Simulation summary

crystal; space group; system; functional; remark; result
Y₅Si₃; P6₃/mcm; at the r2SCAN equilibrium geometry; r²SCAN; -; "G/A (ballistic) across (0001) 0.199 ×10¹⁵ S/m²; G/A (ballistic) across (101̄0) 0.162 ×10¹⁵ S/m²; G/A (ballistic) across (112̄0) 0.161 ×10¹⁵ S/m²; G/A (ballistic) across (101̄1) 0.193 ×10¹⁵ S/m²"
Ta₂AlC MAX phase; -; -; TASK; not checked against measurements; "G/A (ballistic) across (0001) 0.232 ×10¹⁵ S/m²; G/A (ballistic) across (101̄0) 0.628 ×10¹⁵ S/m²; G/A (ballistic) across (112̄0) 0.648 ×10¹⁵ S/m²; G/A (ballistic) across (101̄1) 0.621 ×10¹⁵ S/m²; average Sharvin conductance per unit area over all plane orientations 0.534 ×10¹⁵ S/m²"
BaCuP; P6₃/mmc; at the r2SCAN equilibrium geometry; r2SCAN with spin–orbit coupling; -; "G/A (ballistic) across (0001) 0.0488 ×10¹⁵ S/m²; G/A (ballistic) across (101̄0) 0.0788 ×10¹⁵ S/m²; G/A (ballistic) across (112̄0) 0.0788 ×10¹⁵ S/m²; G/A (ballistic) across (101̄1) 0.0760 ×10¹⁵ S/m²"
Pd5GaP; P4/mmm; r2SCAN structure; PBEsol; the lattice has imaginary phonons at 295 K in one or more functionals; "G/A (ballistic) across (001) 0.240 ×10¹⁵ S/m²; G/A (ballistic) across (100) 0.178 ×10¹⁵ S/m²; G/A (ballistic) across (110) 0.185 ×10¹⁵ S/m²; G/A (ballistic) across (101) 0.192 ×10¹⁵ S/m²; G/A (ballistic) across (111) 0.187 ×10¹⁵ S/m²"